Simulation summary

With r2SCAN+rVV10, we obtain for the reaction Zn-O + H2 → Zn-H + H-O of one molecule with one Zn-O bond in glassy ZnSnO3 (at one 2 Å bond picked for a low transition state, with the attacked Zn bonded to 4 O, and the leaving O to 1 Zn and 2 Sn at angles of 102° and 117° to the bond, with the molecule beside it, before it reacts) (remark: a learned potential made the glass; other bonds change too) a separation between the Zn under attack and the departing O of 3.08 angstrom, an internuclear distance r between the target zinc and the molecule's hydrogen atom that attacks it of 1.92 angstrom, a distance d(H–H) between the molecule's attacking atom and the atom being transferred of 0.79 angstrom and a d(O_leaving–H_transferred) of 2.12 angstrom.